DFT results

[HISS] KRbGe₂Cl₆ [Pc]: computed electronic band gap at the HISS level = 3.82 eV, computed E_g^dir − E_g (HISS) = 0.00 eV
[HISS] TlCl₃ [C2/m]: computed electronic band gap at the HISS level = 3.84 eV, computed E_g^dir − E_g (HISS) = 0.15 eV